Computed values

Task: estimate the DFT-r2SCAN result for Sr2Au4ZnIn3 in P-4m2.
Answer: interband ε2 at 0.5 eV 66, interband ε2 at 0.75 eV 34, interband ε2 at 1 eV 32, interband ε2 at 1.25 eV 30, interband ε2 at 1.5 eV 27 and interband ε2 at 2 eV 16

Q: What does DFT-r2SCAN give for Y₅Pd₄Cu in #123?
A: The interband ε2 at 3 eV is 5.5 and the interband ε2 at 5 eV is 11.